{"formula": "Rb₂CuBr₂Cl₂", "sg": "Cmce, no. 64", "xc": "a test of r²SCAN+rVV10's magnetic order (no splitting calculated)", "mean altermagnetic splitting in HSE06 [eV]": 0.000}
{"formula": "β-magnesium arsenide", "xc": "r2SCAN", "density [g/cm³]": 3.51, "energy above competing phases [meV/atom]": 32, "measured": "Mg3As2 (phase not stated): density 3.148 g/cm³ (298 K, cubic)"}